First-principles data

Formula; Space group; Case; Theory; Result
MgCd5S6; C222; -; DFT-HSE06; "computed E_g (direct) 2.465 eV; direction-averaged hole mass m_h (harmonic mean) 0.432 mₑ"
C7H3ClN2O2; P-1; +2.25% biaxial strain in the (001) plane, other dimensions held; HSE06+D3; "mean NN distance 1.222 Å; min. H–1NN distance 1.081 Å; longest H bond length in the first coordination shell 1.084 Å"